3C-SiC, substitutional vanadium impurity at the Si site, 3C polytype, charge -1, spin 1, about Td symmetry, nucleus: C with 4 Si at 1.88 to 1.90 Å, 3.61 Å from the atom with the most spin, mean of 12 alike
functional: hybrid DFT (HSE06)
smallest-magnitude principal value of the ¹³C hyperfine tensor: -0.47 MHz
principal ¹³C hyperfine coupling constant of intermediate magnitude: -0.54 MHz
largest-magnitude principal value of the ¹³C hyperfine tensor: 0.78 MHz
core spin-polarisation contribution to the ¹³C Fermi contact term: 0.02 MHz